Crystal, Case, Theory, O-H distance in the transition state (breaking bond) [Å], Magnitude of the transition state's imaginary frequency (rigid slab) [cm-1], Net Bader charge on the adsorbate in the transition state [e], Zero-point correction to the forward barrier [eV]
H2O(ads) → OH(ads) + H(ads) on Mo(110) at a (CH3)3CN precoverage of 2.9 nm⁻², lateral cell area: 1.75 nm², rev-vdW-DF2, 1.17, 1013, -0.34, -0.17
bond-breaking step that turns adsorbed RuO(OH) into adsorbed RuO2 plus hydrogen adatom on Al/Ru-terminated RuAl(110), -, rev-vdW-DF2, 1.36, 1238, -1.82, -0.20
HCOOH(ads) → HCOO(ads) + H(ads) on Rh(111) at a PF3 precoverage of 3.0 nm⁻², lateral cell area: 1.01 nm², rev-vdW-DF2, 1.55, 471, -0.37, -0.20